Simulation summary

## SrCu2O2 (space group I41/amd)
HSE06 results
theoretical width of the largest electronic gap close to E_F: 3.231 eV
theoretical E_gap (HOMO-LUMO): 3.231 eV
measured: optical gap = 3.3 eV (tetragonal, direct, approximate)

## S₂Sb₂Te (space group No. 166)
r2SCAN+D4 results
heat of formation: -0.18 eV per atom

## BaO₃Ti(001) slab (space group No. 15), 8.9 Å thin film
PBEsol+U results
remark: doubtful: it includes the strain energy of another functional's geometry
γ_surf: 0.66 J m⁻²

## S₈SnTi₂Zr (space group No. 10), gallium-on-tin substitution (GaSn), on 1 of 4 sublattice sites
HSE06+D3(BJ) results
theoretical width of the largest electronic gap close to E_F: 0.859 eV
theoretical E_gap (HOMO-LUMO): 0.000 eV

## L12 TaRh3 (space group Pm-3m)
PBEsol+DMFT results
maximum dynamically screened moment of a d shell in the paramagnetic state: 0.058 μ_B
maximum equal-time d-shell moment: 1.263 μ_B
quasiparticle mass enhancement 1/Z: 1.130

## AlC₂Nb₄Si (space group No. 187), indium-on-silicon substitution (InSi), on 1 of 4 sublattice sites
r2SCAN results
density of states within about 0.4 eV of the Fermi energy: 0.386 states/eV per atom

## B₂CaCo₂N (space group No. 139), oxygen-on-nitrogen substitution (ON), on 1 of 5 sublattice sites
HSEsol results
density of states within about 0.4 eV of the Fermi energy: 0.209 states/eV per atom
DOS spin polarization near E_F: -13.75 %
net μ_spin per cell: 5.232 μ_B
largest local spin magnetic moment μ_spin: 1.143 μ_B

## NiAg2CuO4 (space group P2/m), neutral Cu interstitial, 32-atom cell, from the pure elements
WC results
remark: doubtful: it includes the strain energy of another functional's geometry
E_f: 0.58 eV

## AgLiO₄Sr₂ (space group No. 123), neutral silver-site vacancy (VAg), supercell of 32 atoms
r2SCAN results
net μ_spin per cell: 3 μ_B
largest local spin magnetic moment μ_spin: 0.635 μ_B

## Ca₃Cu₂Pt₇ (space group No. 12), neutral copper on the calcium site (CuCa) (16-fold site), supercell of 36 atoms
r2SCAN results
mean radial displacement of the defect's first coordination shell (positive outward): -0.040 Å
displacement d_max of the most displaced host atom: 0.207 Å

## As₄Ga₇HgP₄ (space group No. 1), distant dopant pair
HSE06 results
remark: doubtful: it includes the strain energy of another functional's geometry
binding energy E_b of the defect pair (negative for attraction): -1.594 eV

## MgPdRhZn (space group No. 216), calcium-on-magnesium substitution (CaMg), on 1 of 8 sublattice sites
r2SCAN+SOC results
remark: doubtful
substitutional energy: 0.94 eV

## AuHfN(100) slab (space group No. 139), 3.9 Å thin film
HSE06 results
remark: doubtful: this k-mesh is coarse for a metal
VBM depth below vacuum: 5.00 eV

## NdNi₂Sb₂(100) slab (space group No. 129), 4.4 Å thin film
PBEsol+SOC results
γ_surf: 0.85 J m⁻²

## Ac₂MgO₄ (space group No. 139), nitrogen-on-oxygen substitution (NO) (next to 2 Mg), on 1 of 20 sublattice sites
r2SCAN results
net μ_spin per cell: 1 μ_B
largest local spin magnetic moment μ_spin: 0.653 μ_B

## CuGe₂Hf₂(010) slab (space group No. 12), 7.6 Å thin film
r2SCAN results
WF: 4.33 eV

## AuInLaPd (space group No. 160)
HSE06 results
remark: doubtful: it includes the strain energy of another functional's geometry
heat of formation: -0.84 eV per atom

## GaO₄Ta(001) slab (space group No. 12), 12.8 Å thin film
SOGGA results
γ_surf: 0.54 J m⁻²

## Al₅CuRh₆(010) slab (space group No. 65), 6.3 Å thin film
PBEsol results
γ_surf: 2.33 J m⁻²

## Ca₂HfO₄ (space group No. 55), bismuth-on-hafnium substitution (BiHf), on 1 of 4 sublattice sites
DD-PBE0 results
remark: doubtful: the run may have ended in a false, metastable or unconverged electronic or spin state
theoretical width of the largest electronic gap close to E_F: 3.073 eV
theoretical E_gap (HOMO-LUMO): 0.000 eV
net μ_spin per cell: 0.000 μ_B
largest local spin magnetic moment μ_spin: 0.000 μ_B

## PdRh(112̄0) slab (space group No. 156), 9.5 Å thin film
HSE06 results
density of states within about 0.2 eV of the Fermi energy: 0.936 states/eV per atom

## Al₂NbPd₉ (space group No. 123), indium-on-palladium substitution (InPd) (site 2 of 4), on 1 of 36 sublattice sites
r2SCAN results
lattice parameter a: 3.902 Å
c-axis lattice parameter: 11.73 Å
average distance from the impurity site to the 12 nearest atoms: 2.801 Å
change in average atomic volume: 0.720 %

## Co₂GaZn₂ (space group No. 127)
PBEsol results
density of states within about 0.2 eV of the Fermi energy: 0.437 states/eV per atom
Hill-averaged shear modulus G_H: 61.86 GPa
VRH Young's modulus: 163.0 GPa
second-order elastic constant C11: 233.3 GPa
second-order elastic constant C12: 148.0 GPa
second-order elastic constant C13: 105.1 GPa

## Cu₂Ni₇(101̄0) slab (space group No. 189), 5.9 Å thin film
HSE06 results
remark: doubtful: it includes the strain energy of another functional's geometry
γ_surf: 1.34 J m⁻²

## TiV₅(100) slab (space group No. 65), 10.8 Å thin film
PBEsol results
WF: 4.79 eV

## delta′-Ti2N (space group I41/amd), Al substituting for Ti, 12.5% Al
r2SCAN results
lattice parameter a: 4.106 Å
c-axis lattice parameter: 8.775 Å
average distance from the impurity site to the 3 nearest atoms: 2.009 Å
change in average atomic volume: -1.987 %

## AsBa₂MgSb(100) slab (space group No. 36), 9.5 Å thin film
HISS+SOC results
theoretical band gap: 1.32 eV

## Ir₄Ni(100) slab (space group No. 87), 11.9 Å thin film
vdW-DF3-opt2 results
WF: 5.29 eV

## Sc4PdNi2Zn (space group R-3m)
PBEsol results
second-order elastic constant C33: 172.6 GPa
second-order elastic constant C44: 31.09 GPa
Poisson's ratio (Voigt–Reuss–Hill average): 0.352
longitudinal wave speed c_L in a polycrystal: 5.181 km/s
transverse elastic wave velocity in the polycrystal: 2.479 km/s
elastic Debye temperature θ_D: 326.1 K

## h-InO₃Y, palladium-on-indium substitution (PdIn), on 1 of 6 sublattice sites
HSE06 results
substitutional energy: 4.02 eV

## AgLa₂Si₃ (space group No. 69), yttrium-on-lanthanum substitution (YLa) (next to 4 Ag and 8 Si), on 1 of 8 sublattice sites
HSE06 results
substitutional energy: 0.33 eV

## ordered Hf₀.₂₅Zr₀.₇₅SSe (space group No. 1), neutral selenium interstitial (Seᵢ), 24-atom cell, chemical potentials of the pure elements
HSE06+D3(BJ) results
remark: doubtful: it includes the strain energy of another functional's geometry
E_f: 1.23 eV